DFT results

Crystal	System	Functional	Remark	Result
amorphous In-Ga-Zn-O (In:Ga:Zn = 10:1:1)	Ga atom (with a share of the trapped electrons; neighbours O at 1.85 and 1.86 Å; nearest metal In at 2.90 Å; 2.86 Å from the defect) at an O vacancy holding one H (charge -1; as H on metal; the missing O was bonded to 3 In; nearest metals In at 2.1 Å, In at 2.2 Å, In at 2.4 Å, Ga at 2.9 Å and In at 3.5 Å)	r2SCAN	not checked against measurements; a learned potential made the glass; it may ionize in a larger cell; metals trap two of the electrons, and in HSE06 such forms are almost never as stable as charge +1; includes a lasting rearrangement of the glass; without the cell's charged background, about 0.2 eV higher per unit of positive charge; with the core hole its sign may differ	initial-state Ga 1s binding-energy shift (relative to its element's mean in the defect-free film) 0.21 eV; initial-state Ga 1s binding-energy shift (relative to the same atom without the defect) 0.06 eV
amorphous InGaZnO4 of low density (5.24 g/cm³)	Ga atom (neighbours O at 1.81, 1.83, 1.84 and 1.87 Å; nearest metal Zn at 2.71 Å), defect-free, quenched sample 4	r2SCAN	not checked against measurements; a learned potential made the glass	initial-state Ga 1s binding-energy shift (relative to its element's mean in the defect-free film) -0.05 eV
amorphous Ga2O3	Ga atom (with a share of the trapped electrons; neighbours O at 1.93, 1.96 and 2.09 Å; nearest metal Ga at 2.57 Å; 3.83 Å from the defect) at an O vacancy holding one H (charge -1; as H on metal; the missing O was bonded to 3 Ga; nearest metals Ga at 1.8 Å, Ga at 1.9 Å, Ga at 2.4 Å, Ga at 3.3 Å and Ga at 3.6 Å)	r2SCAN	not checked against measurements; a learned potential made the glass; metals trap two of the electrons, and in HSE06 such forms are almost never as stable as charge +1; without the cell's charged background, about 0.2 eV higher per unit of positive charge; with the core hole its sign may differ	initial-state Ga 1s binding-energy shift (relative to its element's mean in the defect-free film) -0.76 eV; initial-state Ga 1s binding-energy shift (relative to the same atom without the defect) -1.13 eV
a-InGaO (In:Ga = 3:1)	Ga atom (bonded to 5 O; 2.68 Å from the defect) at an O vacancy (charge 0; the missing O was bonded to 1 In and 2 Ga; nearest metals Ga at 2.0 Å, In at 2.0 Å, Ga at 2.7 Å, Ga at 3.2 Å and In at 3.5 Å)	r2SCAN	not checked against measurements; a learned potential made the glass; with the core hole its sign may differ	initial-state Ga 1s binding-energy shift (relative to its element's mean in the defect-free film) -0.06 eV; initial-state Ga 1s binding-energy shift (relative to the same atom without the defect) 0.25 eV
amorphous Ga-Zn oxide (Ga:Zn = 5:1)	Ga atom (with a share of the trapped electrons; neighbours O at 1.92, 1.92 and 1.93 Å; H at 2.15 Å; nearest metal Ga at 2.44 Å; 1.54 Å from the defect) at an O vacancy holding one H (charge -1; as H on metal; the missing O was bonded to 3 Ga; nearest metals Ga at 1.5 Å, Ga at 1.7 Å, Ga at 1.9 Å, Ga at 3.3 Å and Ga at 3.5 Å)	r2SCAN	not checked against measurements; a learned potential made the glass; metals trap two of the electrons, and in HSE06 such forms are almost never as stable as charge +1; without the cell's charged background, about 0.2 eV higher per unit of positive charge; with the core hole its sign may differ	initial-state Ga 1s binding-energy shift (relative to its element's mean in the defect-free film) -0.04 eV; initial-state Ga 1s binding-energy shift (relative to the same atom without the defect) -0.03 eV
amorphous In-Ga-Zn-O (In:Ga:Zn = 4:2:3)	Ga atom (bonded to 4 O; 3.97 Å from the defect) at interstitial H (charge -1; as H on metal; nearest metals Zn at 1.8 Å, In at 1.9 Å, Zn at 3.0 Å, Zn at 3.1 Å and In at 3.2 Å)	r2SCAN	not checked against measurements; a learned potential made the glass; usually not the lowest form at this charge; without the cell's charged background, about 0.2 eV higher per unit of positive charge; with the core hole its sign may differ	initial-state Ga 1s binding-energy shift (relative to its element's mean in the defect-free film) -0.25 eV; initial-state Ga 1s binding-energy shift (relative to the same atom without the defect) 0.02 eV
a-GaZnO (Ga:Zn = 1:5)	Ga atom (bonded to 4 O; 3.98 Å from the defect) at an O vacancy holding one H (charge -1; as H on metal; the missing O was bonded to 1 Ga and 3 Zn; nearest metals Zn at 1.4 Å, Zn at 1.9 Å, Zn at 2.0 Å, Ga at 2.3 Å and Zn at 3.3 Å)	r2SCAN	not checked against measurements; a learned potential made the glass; it may ionize in a larger cell; metals trap two of the electrons, and in HSE06 such forms are almost never as stable as charge +1; without the cell's charged background, about 0.2 eV higher per unit of positive charge; with the core hole its sign may differ	initial-state Ga 1s binding-energy shift (relative to its element's mean in the defect-free film) -0.09 eV; initial-state Ga 1s binding-energy shift (relative to the same atom without the defect) 0.04 eV
a-InGaO (In:Ga = 1:1)	Ga atom (bonded to 4 O; 3.34 Å from the defect) at interstitial H (charge +1; as a hydroxyl; nearest metals Ga at 2.4 Å, In at 2.7 Å, In at 2.8 Å, Ga at 3.1 Å and Ga at 3.3 Å)	r2SCAN	not checked against measurements; a learned potential made the glass; without the cell's charged background, about 0.2 eV higher per unit of positive charge; with the core hole its sign may differ	initial-state Ga 1s binding-energy shift (relative to its element's mean in the defect-free film) 0.19 eV; initial-state Ga 1s binding-energy shift (relative to the same atom without the defect) -0.01 eV